{"compound": "Ge4S2SeTe", "space_group": "Cm, No. 8", "method": "LDA", "remark": "doubtful: the gap is so narrow that the bands may be inverted", "hole conductivity effective mass (directional harmonic mean) [m_e]": 0.469}
{"compound": "β-Co2As2O7", "system": "under 15 GPa pressure", "method": "PBEsol", "maximum spin magnetic moment on a single atom [μ_B]": 2.488}
{"compound": "PdAuNiIn", "space_group": "Pmmm", "method": "PBEsol", "remark": "without LO-TO splitting", "highest optical phonon frequency at Γ [1/cm]": 205}
{"compound": "CoNi2IrAl4", "space_group": "Pmmm, No. 47", "method": "SevenNet-l3i5 (machine-learned potential)", "wavenumber of the lowest-lying optical phonon at the Brillouin zone centre (negative if imaginary) [1/cm]": 99.95}
{"compound": "MoRh2Zn", "space_group": "P4/mmm, No. 123", "method": "HISS", "stiffness matrix element C13 [GPa]": 188.9, "stiffness matrix element C33 [GPa]": 324.4, "stiffness matrix element C44 [GPa]": 154.0, "VRH Poisson's ratio": 0.285, "polycrystalline longitudinal sound velocity [km s⁻¹]": 6.098, "transverse elastic wave velocity in the polycrystal [km s⁻¹]": 3.344}
{"compound": "Cs2HgSiSe4", "space_group": "I-42m, No. 121", "method": "HISS", "wavenumber of the lowest-lying optical phonon at the Brillouin zone centre (negative if imaginary) [1/cm]": 31.64}
{"compound": "IrCuAl2", "space_group": "Cmme, No. 67", "method": "MN12-SX", "density of states within about 0.2 eV of the Fermi energy [states/eV per atom]": 0.051}
{"compound": "SrPdO3", "space_group": "P6_322, No. 182", "method": "rMS-RPBEl", "formation energy from the elements [eV per atom]": -1.41}
{"compound": "TiSn2S3Se3", "space_group": "P3m1, No. 156", "method": "TM", "effective mass of electrons [m_e]": 0.75}
{"compound": "LaAgCuAl3", "space_group": "P-6m2, No. 187", "method": "r2SCAN", "resistivity ρ at 300 K [μΩ·cm]": 17.6}
{"compound": "CdHgS2", "space_group": "R3m, No. 160", "method": "PBEsol", "remark": "without LO-TO splitting", "highest optical phonon frequency at Γ [1/cm]": 291}
{"compound": "Mg4IrAgSn2", "space_group": "P-6m2, No. 187", "method": "PET-OMAD-S (machine-learned potential)", "isotropic shear modulus μ (Hill approximation) [GPa]": 27.29, "E_Hill [GPa]": 73.01, "stiffness matrix element C11 [GPa]": 134.9, "stiffness matrix element C12 [GPa]": 98.45, "stiffness matrix element C13 [GPa]": 24.89, "stiffness matrix element C33 [GPa]": 125.3}
{"compound": "Ca2Sn2GeP", "space_group": "P4mm, No. 99", "method": "HSE03", "theoretical energy band gap [eV]": 0.00}
{"compound": "ZrO2", "space_group": "Pca21", "system": "+1.2% shear strain between [001] and [010]", "method": "r2SCAN", "mean nearest-neighbour distance [Å]": 2.068, "d_min(Zr–first shell) [Å]": 2.035, "distance from Zr to its farthest first-shell neighbor [Å]": 2.275}
{"compound": "KZrF5", "space_group": "Immm, No. 71", "system": "-1.5% isotropic strain within the (001) plane", "method": "HSE06", "theoretical direct band gap [eV]": 8.321}
{"compound": "Bi3ScSe3Te3", "space_group": "R3m, No. 160", "method": "PET-MAD-S 1.6+D3(BJ) (machine-learned potential)", "B0 [GPa]": 34}
{"compound": "L12 VPd3", "system": "+2.4% isotropic strain within the (111) plane", "method": "WC", "remark": "not the ground state", "magnetization M [μ_B/atom]": 0.32}
{"compound": "Hf3Co3Ni3In2Ga", "space_group": "Imm2, No. 44", "method": "r2SCAN", "atomic volume [Å³/atom]": 14.8}
{"compound": "Mg2HfTiO6", "space_group": "R3, No. 146", "method": "r2SCAN", "theoretical energy band gap [eV]": 4.26}
{"compound": "MgAs2", "space_group": "I4_122, No. 98", "method": "LDA", "effective mass of electrons [m_e]": 0.12}
{"compound": "KAlC2O6", "space_group": "R-3, No. 148", "method": "r2SCAN", "effective mass of electrons [m_e]": 1.27}
{"compound": "In4AsPBi2", "space_group": "I-4, No. 82", "system": "(001) in-plane biaxial strain of +1.5%, no out-of-plane cell relaxation", "method": "r2SCAN", "E_strained − E_unstrained [meV/atom]": 4.578, "mean in-plane normal stress in the tension-positive convention [GPa]": 1.463}
{"compound": "ZrSn2S2Se4", "space_group": "P3m1, No. 156", "system": "[0001] axis strained uniaxially by +1.2%", "method": "MACE-MPA-0+D3(BJ) (machine-learned potential)", "remark": "without LO-TO splitting", "highest optical phonon frequency at Γ [1/cm]": 310}
{"compound": "Mo2ZrCN2", "space_group": "P3m1, No. 156", "method": "TPSS", "remark": "doubtful: it includes the strain energy of another functional's geometry", "formation energy from the elements [eV per atom]": -0.56}
{"compound": "CdZn7S7Se", "space_group": "P3m1, No. 156", "method": "rMS-RPBEl", "hole conductivity effective mass (directional harmonic mean) [m_e]": 0.492}
{"compound": "PtNiRu2", "space_group": "P4/mmm, No. 123", "method": "HSEsol", "atomic volume [Å³/atom]": 12.8}
{"compound": "Mg2SnGeO6", "space_group": "C2/m, No. 12", "method": "PBEsol", "average electronic part of the relative permittivity": 4.150, "long-wavelength index of refraction (isotropic average)": 2.037}
{"compound": "HfZrMoCu", "space_group": "F-43m, No. 216", "method": "HSE06", "atomic volume [Å³/atom]": 17.7}
{"compound": "ScGaO3", "space_group": "Pcca, No. 54", "method": "HSE06", "theoretical energy band gap [eV]": 5.38}
{"compound": "Bi2Sb2S3Te3", "space_group": "R-3m", "method": "rVV10", "wavenumber of the lowest-lying optical phonon at the Brillouin zone centre (negative if imaginary) [1/cm]": 17.96}
{"compound": "Nb2Tl", "space_group": "I4/mmm, No. 139", "method": "PBEsol", "wavenumber of the lowest-lying optical phonon at the Brillouin zone centre (negative if imaginary) [1/cm]": 128.3}
{"compound": "LiCu3TiTe4", "space_group": "P-43m, No. 215", "system": "(111) in-plane biaxial strain of +4.5%, no out-of-plane cell relaxation", "method": "PET-MAD-S 1.6 (machine-learned potential)", "remark": "without LO-TO splitting", "highest optical phonon frequency at Γ [1/cm]": 282}